DFT results

Nb5V2Mo4 [C2/m] by r2SCAN → zz component of the V electric-field-gradient tensor in its principal axis system -0.12 ×10²¹ V/m², quadrupole asymmetry parameter for vanadium 0.30, magnitude of CQ(V) 0.150 MHz, highest-frequency V NQR line 0.032 MHz
Mo-Ir-Ga compound MoIr5Ga4 [P4/mmm, #123] by r2SCAN → zz component of the Mo electric-field-gradient tensor in its principal axis system 2.94 ×10²¹ V/m², quadrupole asymmetry parameter for molybdenum 0.00, magnitude of CQ(Mo) 1.56 MHz, highest-frequency Mo NQR line 0.469 MHz
NaAcMo2O8 (sodium actinium molybdenum oxide) [I-4, #82] by r2SCAN → zz component of the Na electric-field-gradient tensor in its principal axis system -0.33 ×10²¹ V/m², quadrupole asymmetry parameter for sodium 0.00, magnitude of CQ(Na) 0.819 MHz, highest-frequency Na NQR line 0.409 MHz, zz component of the Ac electric-field-gradient tensor in its principal axis system -17.2 ×10²¹ V/m², quadrupole asymmetry parameter for actinium 0.00
Ti-Ta-In compound Ti6TaIn5 [Cmmm, #65] by r2SCAN → zz component of the Ta electric-field-gradient tensor in its principal axis system 24.4 ×10²¹ V/m², quadrupole asymmetry parameter for tantalum 0.98, magnitude of CQ(Ta) 1867 MHz, highest-frequency Ta NQR line 359 MHz
(ClO2)NbF6 [Pmmn] by r2SCAN+rVV10 → zz component of the Nb electric-field-gradient tensor in its principal axis system -3.73 ×10²¹ V/m², quadrupole asymmetry parameter for niobium 0.14, magnitude of CQ(Nb) 28.8 MHz, highest-frequency Nb NQR line 4.80 MHz, zz component of the Cl electric-field-gradient tensor in its principal axis system -20.0 ×10²¹ V/m², quadrupole asymmetry parameter for chlorine 0.14
YCuOS [P4/nmm, #129] by r2SCAN → zz component of the O electric-field-gradient tensor in its principal axis system 1.29 ×10²¹ V/m², quadrupole asymmetry parameter for oxygen 0.00, magnitude of CQ(O) 0.797 MHz, highest-frequency O NQR line 0.239 MHz, zz component of the S electric-field-gradient tensor in its principal axis system -0.62 ×10²¹ V/m², quadrupole asymmetry parameter for sulfur 0.00
Ba-Sc-Ga compound BaScGa2 [P4/mmm, #123] by r2SCAN → zz component of the Ba electric-field-gradient tensor in its principal axis system -14.4 ×10²¹ V/m², quadrupole asymmetry parameter for barium 0.00, magnitude of CQ(Ba) 82.0 MHz, highest-frequency Ba NQR line 41.0 MHz, zz component of the Sc electric-field-gradient tensor in its principal axis system 3.50 ×10²¹ V/m², quadrupole asymmetry parameter for scandium 0.00
ZrGeF6 [P2/c] by r2SCAN+rVV10 → zz component of the Zr electric-field-gradient tensor in its principal axis system -4.25 ×10²¹ V/m², quadrupole asymmetry parameter for zirconium 0.69, magnitude of CQ(Zr) 18.1 MHz, highest-frequency Zr NQR line 5.03 MHz, zz component of the Ge electric-field-gradient tensor in its principal axis system -13.1 ×10²¹ V/m², quadrupole asymmetry parameter for germanium 0.50